Computed values

HSE06 run on AlN, Si_Al-Be_Al pair finished: E_bind (isolated defects minus complex) for EF at the VBM = 0.08 eV, E_bind (isolated defects minus complex) for EF at midgap = 0.63 eV, E_bind (isolated defects minus complex) for EF at the CBM = 0.51 eV, E_bind (isolated defects minus complex) for neutral defects = 5.21 eV
HSE06 run on α-BeO, Hᵢ-Li_Be pair finished: E_bind (isolated defects minus complex) for Li_Be (q = 0) + Hᵢ (q = +1) → (Li_Be–Hᵢ) (q = +1) = 0.41 eV, E_bind (isolated defects minus complex) for Li_Be (q = -1) + Hᵢ (q = +1) → (Li_Be–Hᵢ) (q = 0) = 1.16 eV, E_bind (isolated defects minus complex) for Li_Be (q = -1) + Hᵢ (q = -1) → (Li_Be–Hᵢ) (q = -2) = -0.44 eV
HSE06 run on alpha-quartz SiO2 [P3221], Hf on Si's site next to interstitial Li (remark: the host may rearrange around Hf_Si–Li_i(-1); the host may rearrange around Li_i(-1)) finished: E_bind (isolated defects minus complex) for Hf_Si (q = 0) + Liᵢ (q = -1) → (Hf_Si–Liᵢ) (q = -1) = 1.19 eV
HSE06 run on rhombohedral LaAlO₃ [R-3c], Hᵢ-Sr_La pair finished: E_bind (isolated defects minus complex) for neutral defects = 5.36 eV